Calculated properties

amorphous oxide of Ga and Zn in the atomic ratio 2:1, Ga atom (neighbours O at 1.83, 1.84, 1.88 and 1.92 Å; nearest metal Ga at 3.09 Å; 2.63 Å from the defect) at an O vacancy (charge +2; the missing O was bonded to 2 Ga and 1 Zn; nearest metals Ga at 2.3 Å, Ga at 2.5 Å, Ga at 2.6 Å, Zn at 3.1 Å and Ga at 3.4 Å) by HSE06 ΔSCF on r²SCAN geometries (remark: not checked against measurements; a learned potential made the glass; without the cell's charged background, about 0.2 eV higher per unit of positive charge) -> core-level Ga 2p binding-energy shift (relative to its element's mean in the defect-free film) 0.50 eV
amorphous oxide of Ga and Zn in the atomic ratio 1:1, Ga atom (neighbours O at 1.83, 1.93, 1.95, 1.95 and 2.12 Å; nearest metal Zn at 3.12 Å), defect-free, quenched sample 3 by LAK ΔSCF on r²SCAN geometries (remark: not checked against measurements; a learned potential made the glass) -> core-level Ga 2p binding-energy shift (relative to its element's mean in the defect-free film) -0.14 eV
epitaxial Al0.25Ga0.75N on GaN(0001) with no misfit strain relaxation, Ga atom (bonded to 3 N at 1.89 to 1.90 Å; 2.1 Å from the defect's centre; 0.9 Å into the GaN from the interface at the Ga face (0001) of GaN) at an N vacancy with added H (charge +2; 1.4 Å into the GaN from the interface at the Ga face (0001) of GaN) in a stack by PBEsol ΔSCF on HSE06 geometries (remark: atoms' shifts narrowly missed their lab check; one small model of the interface; the alloy is an ordered stand-in; the passivant doesn't stay bonded at the defect) -> core-level Ga 2p binding-energy shift (relative to the mean line inside the GaN without the defect) 1.27 eV, initial-state part of the Ga 2p shift (relative to the mean line inside the GaN without the defect) 1.47 eV, final-state (screening) part of the Ga 2p shift (relative to the mean line inside the GaN without the defect) -0.20 eV
amorphous oxide of In and Ga in the atomic ratio 2:1, Ga atom (neighbours O at 1.90, 1.93, 1.94 and 2.06 Å; H at 1.57 Å; nearest metal Ga at 3.04 Å; 1.57 Å from the defect) at an O vacancy holding one H (charge -1; as H on metal; the missing O was bonded to 1 In and 2 Ga; nearest metals In at 1.5 Å, Ga at 2.1 Å, Ga at 2.1 Å, In at 3.2 Å and Ga at 3.4 Å) by r²SCAN ΔSCF (remark: not checked against measurements; a learned potential made the glass; the structure isn't a minimum in HSE06; it may ionize in a larger cell; metals trap two of the electrons, and in HSE06 such forms are almost never as stable as charge +1; without the cell's charged background, about 0.2 eV higher per unit of positive charge) -> core-level Ga 2p binding-energy shift (relative to its element's mean in the defect-free film) -0.41 eV
amorphous InGaZnO4, Ga atom (with a share of the trapped electrons; neighbours O at 1.92, 1.93 and 2.00 Å; H at 1.96 Å; nearest metal Ga at 2.49 Å; 1.47 Å from the defect) at an O vacancy holding one H (charge -1; as H on metal; the missing O was bonded to 2 Ga and 1 Zn; nearest metals Ga at 1.5 Å, Ga at 1.5 Å, Zn at 2.0 Å, Zn at 3.8 Å and In at 3.8 Å) by r²SCAN ΔSCF (remark: not checked against measurements; a learned potential made the glass; metals trap two of the electrons, and in HSE06 such forms are almost never as stable as charge +1; without the cell's charged background, about 0.2 eV higher per unit of positive charge) -> core-level Ga 2p binding-energy shift (relative to its element's mean in the defect-free film) -0.34 eV
amorphous oxide of In and Ga in the atomic ratio 1:5, Ga atom (with a share of the trapped electrons; neighbours O at 1.85, 1.91 and 1.98 Å; nearest metal Ga at 2.44 Å; 4.99 Å from the defect) at interstitial H (charge -1; as a hydroxyl; nearest metals Ga at 2.6 Å, Ga at 2.6 Å, Ga at 2.7 Å, Ga at 2.8 Å and Ga at 3.0 Å) by LAK ΔSCF on r²SCAN geometries (remark: not checked against measurements; a learned potential made the glass; metals trap two of the electrons, and in HSE06 such forms are almost never as stable as charge +1; includes a lasting rearrangement of the glass; without the cell's charged background, about 0.2 eV higher per unit of positive charge) -> core-level Ga 2p binding-energy shift (relative to its element's mean in the defect-free film) -0.06 eV
amorphous Ga2O3, Ga atom (with a share of the trapped electrons; neighbours O at 1.88, 1.96 and 2.01 Å; nearest metal Ga at 2.50 Å; 3.27 Å from the defect) at interstitial H (charge -1; as a hydroxyl; nearest metals Ga at 2.4 Å, Ga at 2.4 Å, Ga at 2.5 Å, Ga at 3.0 Å and Ga at 3.2 Å) by r²SCAN ΔSCF (remark: not checked against measurements; a learned potential made the glass; metals trap two of the electrons; without the cell's charged background, about 0.2 eV higher per unit of positive charge) -> core-level Ga 2p binding-energy shift (relative to its element's mean in the defect-free film) -0.71 eV
amorphous In-Ga-Zn oxide (In:Ga:Zn = 5:1:6), Ga atom (neighbours O at 1.79, 1.81, 1.89 and 1.92 Å; nearest metal Zn at 2.66 Å), defect-free, quenched sample 6 by r²SCAN ΔSCF (remark: not checked against measurements; a learned potential made the glass) -> core-level Ga 2p binding-energy shift (relative to its element's mean in the defect-free film) -0.19 eV
amorphous oxide of In and Ga in the atomic ratio 1:2, nearest metal to an H on metal at an O vacancy holding two H (charge +2) by HSE06 ΔSCF on r²SCAN geometries (remark: not checked against measurements; a learned potential made the glass; without the cell's charged background, about 0.2 eV higher per unit of positive charge; some sites aren't minima in HSE06; some sites include a lasting rearrangement of the glass) -> core-level Ga 2p binding-energy shift (relative to its element's mean in the defect-free film, mean over 8 sites where that is Ga) 0.20 eV, core-level Ga 2p binding-energy shift (relative to its element's mean in the defect-free film, lowest of 8 sites where that is Ga) -0.07 eV, core-level Ga 2p binding-energy shift (relative to its element's mean in the defect-free film, highest of 8 sites where that is Ga) 0.58 eV, core-level Ga 2p binding-energy shift (relative to its element's mean in the defect-free film, mean over the 4 sites where it's bonded to 3 O and 1 H) 0.20 eV, core-level Ga 2p binding-energy shift (relative to its element's mean in the defect-free film, mean over the 4 sites where it's bonded to 4 O and 1 H) 0.20 eV
amorphous Ga-Zn oxide (Ga:Zn = 1:2), Ga atom (neighbours O at 1.82, 1.82 and 1.91 Å; H at 1.58 Å; nearest metal Zn at 2.59 Å; 1.58 Å from the defect) at an O vacancy holding one H (charge -1; as H on metal; the missing O was bonded to 1 Ga and 3 Zn; nearest metals Zn at 1.7 Å, Ga at 1.9 Å, Zn at 1.9 Å, Zn at 2.0 Å and Zn at 3.5 Å) by HSE06 ΔSCF on r²SCAN geometries (remark: not checked against measurements; a learned potential made the glass; it may ionize in a larger cell; metals trap two of the electrons, and in HSE06 such forms are almost never as stable as charge +1; without the cell's charged background, about 0.2 eV higher per unit of positive charge) -> core-level Ga 2p binding-energy shift (relative to its element's mean in the defect-free film) -0.67 eV
amorphous oxide of Ga and Zn in the atomic ratio 5:1, Ga atom (with a share of the trapped electrons; neighbours O at 1.85, 1.90 and 1.95 Å; nearest metal Ga at 2.39 Å; 1.49 Å from the defect) at an O vacancy (charge 0; the missing O was bonded to 3 Ga; nearest metals Ga at 1.5 Å, Ga at 1.6 Å, Ga at 2.8 Å, Ga at 3.1 Å and Ga at 3.7 Å) by HSE06 ΔSCF on r²SCAN geometries (remark: not checked against measurements; a learned potential made the glass) -> core-level Ga 2p binding-energy shift (relative to its element's mean in the defect-free film) -0.24 eV
amorphous indium gallium zinc oxide with an atomic ratio of In:Ga:Zn = 1:3:6, Ga atom (neighbours O at 1.82, 1.83 and 1.90 Å; H at 1.70 Å; nearest metal Zn at 3.08 Å; 1.7 Å from the defect) at an O vacancy holding one H (charge +1; as H on metal; the missing O was bonded to 1 Ga and 2 Zn; nearest metals Zn at 1.8 Å, Ga at 1.8 Å, Ga at 2.8 Å, Zn at 2.9 Å and Zn at 3.4 Å) by HSE06 ΔSCF on r²SCAN geometries (remark: not checked against measurements; a learned potential made the glass; without the cell's charged background, about 0.2 eV higher per unit of positive charge) -> core-level Ga 2p binding-energy shift (relative to its element's mean in the defect-free film) -0.13 eV
HfZrO4 [Pc], Ga on Hf's site next to Ta on Hf's site, polar orthorhombic phase, Hf and Zr in alternate (001) planes, charge 0, atom: Ga with 6 O at 1.94 to 2.26 Å, part of the defect by PBEsol ΔSCF on r²SCAN geometries (remark: such values missed their lab check, which had only other elements) -> core-level Ga 2p binding-energy shift (relative to Ga on Hf's site at charge -1) 0.08 eV
amorphous indium gallium zinc oxide with an atomic ratio of In:Ga:Zn = 3:1:1, Ga atom (neighbours O at 1.86, 1.90, 1.93, 2.00 and 2.05 Å; nearest metal In at 3.10 Å), defect-free, quenched sample 5 by r²SCAN ΔSCF (remark: not checked against measurements; a learned potential made the glass) -> core-level Ga 2p binding-energy shift (relative to its element's mean in the defect-free film) 0.05 eV
zinc-blende GaP [F-43m], In atom occupying a Ga lattice site (In(Ga)), charge 0, atom: Ga with 4 P at 2.35 to 2.36 Å, 3.9 Å from the defect by r²SCAN ΔSCF (remark: such values missed their lab check, which had only other elements; one k-point can split like atoms by about 0.3 eV) -> core-level Ga 2p binding-energy shift (relative to the perfect crystal) 0.00 eV, initial-state part of the Ga 2p shift (relative to the perfect crystal) 0.00 eV, final-state (screening) part of the Ga 2p shift (relative to the perfect crystal) 0.00 eV
slab of GaN with SiO2-covered polar faces, Ga atom (bonded to 2 N at 2.18 to 2.21 Å with an angle of 94°; 2.6 Å from the defect's centre; 0.2 Å into the GaN from the interface at the Ga face (0001) of GaN) at an N vacancy with added O (charge -1; 1.4 Å into the GaN from the interface at the Ga face (0001) of GaN) in a stack by HSE06 ΔSCF (remark: atoms' shifts narrowly missed their lab check; one small model of the interface) -> core-level Ga 2p binding-energy shift (relative to the mean line inside the GaN without the defect) -1.22 eV
CuAu-I ordered InGaAs2 [P-4m2], Ag on Ga's site, In and Ga in alternate (001) planes (the real alloy is mostly random), charge 0, atom: Ga with 4 As at 2.42 to 2.49 Å, 4.3 Å from the defect by HSE06 ΔSCF on r²SCAN geometries (remark: such values missed their lab check, which had only other elements; the ground state's spin is unsure; one k-point can split like atoms by about 0.3 eV; less sure, as charge may have moved towards the hole) -> core-level Ga 2p binding-energy shift (relative to the perfect crystal) -0.19 eV
amorphous indium gallium zinc oxide with an atomic ratio of In:Ga:Zn = 2:3:1, Ga atom (with a share of the trapped electrons; neighbours O at 1.87, 1.89 and 1.90 Å; nearest metal Ga at 2.60 Å; 1.55 Å from the defect) at an O vacancy with one H 2.1 Å away (charge -1; as H on metal; the missing O was bonded to 1 In and 2 Ga; the metals nearest to the vacant site are Ga at 1.6 Å, Ga at 1.6 Å, In at 2.3 Å, Ga at 3.5 Å and Ga at 3.8 Å) by r²SCAN ΔSCF (remark: not checked against measurements; a learned potential made the glass; metals trap two of the electrons, and in HSE06 such forms are almost never as stable as charge +1; without the cell's charged background, about 0.2 eV higher per unit of positive charge) -> core-level Ga 2p binding-energy shift (relative to its element's mean in the defect-free film) -0.42 eV
Si3N4 on the polar faces of Al0.25Ga0.75N, Ga atom (bonded to 3 N at 1.95 to 2.07 Å and 1 Si at 2.40 Å; 1.8 Å from the defect's centre; 0.6 Å into the Al0.25Ga0.75N from the interface at the metal face (0001) of Al0.25Ga0.75N) at an N vacancy (charge -1; 1.2 Å into the amorphous Si3N4 from the interface at the metal face (0001) of Al0.25Ga0.75N) in a stack by PBEsol ΔSCF on HSE06 geometries (remark: atoms' shifts narrowly missed their lab check; one small model of the interface) -> core-level Ga 2p binding-energy shift (relative to the same atom without the defect) -0.46 eV, initial-state part of the Ga 2p shift (relative to the same atom without the defect) -0.13 eV, final-state (screening) part of the Ga 2p shift (relative to the same atom without the defect) -0.33 eV
amorphous indium gallium zinc oxide with an atomic ratio of In:Ga:Zn = 3:2:1, Ga atom (with a share of the trapped electrons; neighbours O at 1.85, 1.89 and 2.02 Å; nearest metal In at 2.63 Å; 1.53 Å from the defect) at an O vacancy (charge 0; the missing O was bonded to 1 In and 2 Ga; nearest metals Ga at 1.5 Å, In at 1.9 Å, Ga at 2.2 Å, Ga at 3.4 Å and Ga at 3.5 Å) by LAK ΔSCF on r²SCAN geometries (remark: not checked against measurements; a learned potential made the glass) -> core-level Ga 2p binding-energy shift (relative to its element's mean in the defect-free film) -0.64 eV
slab of GaN with Si3N4-covered polar faces, Ga atom (bonded to 4 N at 1.87 to 1.99 Å; 3.0 Å from the defect's centre; 1.4 Å into the GaN from the interface at the N face (000-1) of GaN) at a Si dangling bond (backed by three N) (charge 0; spin moment 1 μB; 1.0 Å into the amorphous Si3N4 from the interface at the N face (000-1) of GaN) in a stack by HSE06 ΔSCF (remark: atoms' shifts narrowly missed their lab check; one small model of the interface; the mean of any spin-split line) -> core-level Ga 2p binding-energy shift (relative to the mean line inside the GaN without the defect) 0.00 eV
amorphous In-Ga-Zn oxide (In:Ga:Zn = 10:1:1), Ga atom (with a share of the trapped electrons; neighbours O at 1.87, 1.88 and 1.89 Å; nearest metal In at 2.76 Å; 1.61 Å from the defect) at an O vacancy with one H 2.5 Å away (charge -1; as H on metal; the missing O was bonded to 2 In and 1 Ga; the metals nearest to the vacant site are In at 1.4 Å, Ga at 1.6 Å, In at 2.2 Å, In at 3.2 Å and In at 3.5 Å) by LAK ΔSCF on r²SCAN geometries (remark: not checked against measurements; a learned potential made the glass; metals trap two of the electrons, and in HSE06 such forms are almost never as stable as charge +1; without the cell's charged background, about 0.2 eV higher per unit of positive charge) -> core-level Ga 2p binding-energy shift (relative to its element's mean in the defect-free film) 0.03 eV
amorphous indium gallium zinc oxide with an atomic ratio of In:Ga:Zn = 4:1:1, Ga atom (neighbours O at 1.91, 1.94, 1.97, 1.97 and 1.99 Å; nearest metal Zn at 3.00 Å), defect-free, quenched sample 5 by r²SCAN ΔSCF (remark: not checked against measurements; a learned potential made the glass) -> core-level Ga 2p binding-energy shift (relative to its element's mean in the defect-free film) 0.18 eV
amorphous Al2O3 on an amorphous InGaZnO4 substrate, Ga atom (bonded to 4 O at 1.82 to 1.92 Å; 2.3 Å from the defect's centre; 1.2 Å into the amorphous InGaZnO4 from the interface) at an O vacancy with added H and F (charge +2; 0.6 Å into the amorphous InGaZnO4 from the interface) in a stack by HSE06 ΔSCF (remark: atoms' shifts narrowly missed their lab check; one small model of the interface; includes a wider rearrangement of the stack; an unsure alignment) -> core-level Ga 2p binding-energy shift (relative to the same atom without the defect) 0.56 eV
amorphous In-Ga-Zn oxide (In:Ga:Zn = 3:1:2), Ga atom (with a share of the trapped electrons; neighbours O at 1.88, 1.88, 2.08 and 2.14 Å; nearest metal In at 2.71 Å; 1.79 Å from the defect) at an O vacancy with one H 2.3 Å away (charge -1; as H on metal; the missing O was bonded to 3 In and 1 Ga; the metals nearest to the vacant site are Ga at 1.8 Å, In at 2.1 Å, In at 2.3 Å, In at 2.7 Å and Zn at 3.0 Å) by LAK ΔSCF on r²SCAN geometries (remark: not checked against measurements; a learned potential made the glass; the structure isn't a minimum in HSE06; it may ionize in a larger cell; metals trap two of the electrons, and in HSE06 such forms are almost never as stable as charge +1; without the cell's charged background, about 0.2 eV higher per unit of positive charge) -> core-level Ga 2p binding-energy shift (relative to its element's mean in the defect-free film) -0.87 eV
amorphous indium gallium zinc oxide with an atomic ratio of In:Ga:Zn = 1:3:2, Ga atom (neighbours O at 1.82, 1.85 and 1.85 Å; H at 1.67 Å; nearest metal Ga at 2.98 Å; 1.67 Å from the defect) at an O vacancy holding one H (charge +1; as H on metal; the missing O was bonded to 3 Ga; nearest metals Ga at 1.8 Å, Ga at 1.8 Å, Ga at 3.3 Å, Ga at 3.4 Å and Ga at 3.4 Å) by r²SCAN ΔSCF (remark: not checked against measurements; a learned potential made the glass; without the cell's charged background, about 0.2 eV higher per unit of positive charge) -> core-level Ga 2p binding-energy shift (relative to its element's mean in the defect-free film) 0.62 eV
amorphous Al2O3 on β-Ga2O3(-201), Ga atom (bonded to 4 O at 1.81 to 1.95 Å; 2.4 Å from the defect's centre; 4.0 Å into the β-Ga2O3 from the interface) at interstitial H (charge +1; 4.0 Å into the β-Ga2O3 from the interface) in a stack by HSE06 ΔSCF (remark: atoms' shifts narrowly missed their lab check; one small model of the interface; the glass has partly ordered) -> core-level Ga 2p binding-energy shift (relative to the mean line inside the β-Ga2O3 without the defect) 0.67 eV
Al2O3/Al0.25Ga0.75N(0001), Ga atom (bonded to 3 N at 1.93 to 1.95 Å and 1 O at 1.94 Å; bonded to the added O; 1.6 Å into the Al0.25Ga0.75N from the interface at the N face (000-1) of Al0.25Ga0.75N) at an N dangling bond (backed by two Ga and one Al) with O in place of the N (charge 0; 1.2 Å into the Al0.25Ga0.75N from the interface at the N face (000-1) of Al0.25Ga0.75N) in a stack by HSE06 ΔSCF (remark: atoms' shifts narrowly missed their lab check; one small model of the interface; the glass has partly ordered) -> core-level Ga 2p binding-energy shift (relative to the same atom without the defect) 0.26 eV
amorphous indium gallium zinc oxide with an atomic ratio of In:Ga:Zn = 1:1:4, Ga atom (neighbours O at 1.83, 1.85 and 1.87 Å; H at 1.63 Å; nearest metal Zn at 2.97 Å; 1.63 Å from the defect) at an O vacancy holding two H (charge 0; as two H on metals; the missing O was bonded to 1 In, 1 Ga and 2 Zn; nearest metals Ga at 1.8 Å, Zn at 2.1 Å, In at 2.4 Å, Zn at 2.6 Å and Ga at 3.3 Å) by LAK ΔSCF on r²SCAN geometries (remark: not checked against measurements; a learned potential made the glass) -> core-level Ga 2p binding-energy shift (relative to its element's mean in the defect-free film) 0.34 eV
amorphous In-Ga oxide (In:Ga = 1:1), Ga atom (neighbours O at 1.82, 1.84 and 1.88 Å; H at 1.56 Å; nearest metal Ga at 2.98 Å; 1.56 Å from the defect) at an O vacancy holding one H (charge -1; as H on metal; the missing O was bonded to 2 In and 1 Ga; nearest metals Ga at 1.9 Å, In at 2.3 Å, In at 2.5 Å, In at 3.6 Å and Ga at 3.7 Å) by HSE06 ΔSCF on r²SCAN geometries (remark: not checked against measurements; a learned potential made the glass; it may ionize in a larger cell; metals trap two of the electrons, and in HSE06 such forms are almost never as stable as charge +1; without the cell's charged background, about 0.2 eV higher per unit of positive charge) -> core-level Ga 2p binding-energy shift (relative to its element's mean in the defect-free film) -0.22 eV
amorphous Al2O3 on amorphous InGa3Zn2O8, Ga atom (bonded to 4 O at 1.85 to 1.92 Å and 1 H at 1.95 Å; bonded to the added H; 1.0 Å into the amorphous InGa3Zn2O8 from the interface) at an O vacancy with added 2 H (charge +2; 0.1 Å into the amorphous Al2O3 from the interface) in a stack by PBEsol ΔSCF on HSE06 geometries (remark: atoms' shifts narrowly missed their lab check; one small model of the interface; includes a wider rearrangement of the stack) -> core-level Ga 2p binding-energy shift (relative to the same atom without the defect) 0.15 eV, initial-state part of the Ga 2p shift (relative to the same atom without the defect) 0.27 eV, final-state (screening) part of the Ga 2p shift (relative to the same atom without the defect) -0.12 eV
amorphous SiO2 on an amorphous InGaZnO4 substrate, Ga atom (bonded to 3 O at 1.85 to 1.94 Å and 2 Zn at 2.74 to 2.79 Å; 1.6 Å from the defect's centre; 2.8 Å into the amorphous InGaZnO4 from the interface) at an O vacancy (charge 0; 2.2 Å into the amorphous InGaZnO4 from the interface) in a stack by PBEsol ΔSCF on HSE06 geometries (remark: atoms' shifts narrowly missed their lab check; one small model of the interface) -> core-level Ga 2p binding-energy shift (relative to the same atom without the defect) 0.04 eV, initial-state part of the Ga 2p shift (relative to the same atom without the defect) 0.61 eV, final-state (screening) part of the Ga 2p shift (relative to the same atom without the defect) -0.57 eV